First-principles data

compound	symmetry	case	method	result
monoclinic Ge3Si6C	Cm, No. 8	uniaxial strain ∥ [001]: +3%, transverse dimensions constant	DFT-r2SCAN	mean distance to the nearest neighbour 2.239 Å; shortest distance from C to its first shell of neighbours 2.033 Å; longest distance from C to its first shell of neighbours 2.183 Å
monoclinic TiTa2W3	P2/m, No. 10	-	BEEF-vdW	density of states within about 0.2 eV of the Fermi level 1.002 states/eV per atom